DFT results

AlTiN2 in I41/amd, O at a vacancy trap on the N sublattice, oxygen with 3 Al and 3 Ti in its coordination shell by RPBE on rescaled r²SCAN geometries (remark: not checked against measurements) => interstitial O–vacancy binding energy without zero-point correction (positive = attractive) 5.67 eV, O–vacancy binding energy (relative to interstitial O, positive for attraction, with r2SCAN ZPE correction) 5.68 eV
cobalt aluminide in Pm-3m, O at a vacancy trap on the Al sublattice, O coordinated by 1 Co and 4 Al, one Co atom displaced from its own site onto the Al sublattice by r²SCAN+rVV10 on rescaled r²SCAN geometries (remark: not checked against measurements; run without spin, though r2SCAN would give the crystal moments; run without spin, though it lies lower with spin) => interstitial O–vacancy binding energy without zero-point correction (positive = attractive) 1.96 eV, O–vacancy binding energy (relative to interstitial O, positive for attraction, with r2SCAN ZPE correction) 1.96 eV
copper in Fm-3m, O at a vacancy trap site, O coordinated by 4 Cu by PBEsol on rescaled r²SCAN geometries (remark: not checked against measurements) => interstitial O–vacancy binding energy without zero-point correction (positive = attractive) 0.99 eV, O–vacancy binding energy (relative to interstitial O, positive for attraction, with r2SCAN ZPE correction) 1.02 eV
iridium monosilicide in Pnma, O at a vacancy trap on the Si sublattice, oxygen with 2 Si and 1 Ir in its coordination shell by r²SCAN (remark: not checked against measurements) => interstitial O–vacancy binding energy without zero-point correction (positive = attractive) 1.21 eV, interstitial O–vacancy binding energy including zero-point energy (positive = attractive) 1.24 eV
trinickel aluminide in Pm-3m, O at a vacancy trap on the Al sublattice, oxygen with 4 Ni and 1 Al in its coordination shell by r²SCAN+rVV10 on rescaled r²SCAN geometries (remark: not checked against measurements; run without spin, though r2SCAN would give the crystal moments) => interstitial O–vacancy binding energy without zero-point correction (positive = attractive) 1.14 eV, O–vacancy binding energy (relative to interstitial O, positive for attraction, with r2SCAN ZPE correction) 1.13 eV
copper dialuminide in I4/mcm, O at a vacancy trap on the Al sublattice, O coordinated by 3 Al by r²SCAN+rVV10 on rescaled r²SCAN geometries (remark: not checked against measurements) => interstitial O–vacancy binding energy without zero-point correction (positive = attractive) 0.28 eV, O–vacancy binding energy (relative to interstitial O, positive for attraction, with r2SCAN ZPE correction) 0.27 eV
titanium monosilicide in Pnma, O at a vacancy trap on the Si sublattice, O coordinated by 5 Ti by PBEsol on rescaled r²SCAN geometries (remark: not checked against measurements) => interstitial O–vacancy binding energy without zero-point correction (positive = attractive) 3.14 eV, O–vacancy binding energy (relative to interstitial O, positive for attraction, with r2SCAN ZPE correction) 3.14 eV
tantalum nitride in P-62m, O at a vacancy trap on the Ta sublattice, energetically most favorable Ta site, O adjacent to 3 Ta and 6 N by r²SCAN (remark: not checked against measurements) => interstitial O–vacancy binding energy without zero-point correction (positive = attractive) 0.24 eV, interstitial O–vacancy binding energy including zero-point energy (positive = attractive) 0.25 eV
ruthenium in P63/mmc, O at a vacancy trap site, O coordinated by 3 Ru by PBEsol on rescaled r²SCAN geometries (remark: not checked against measurements) => interstitial O–vacancy binding energy without zero-point correction (positive = attractive) 2.75 eV, O–vacancy binding energy (relative to interstitial O, positive for attraction, with r2SCAN ZPE correction) 2.79 eV
titanium disilicide in Fddd, O at a vacancy trap on the Si sublattice, oxygen with 1 Si and 2 Ti in its coordination shell by RPBE on rescaled r²SCAN geometries (remark: not checked against measurements) => interstitial O–vacancy binding energy without zero-point correction (positive = attractive) 1.93 eV, O–vacancy binding energy (relative to interstitial O, positive for attraction, with r2SCAN ZPE correction) 1.93 eV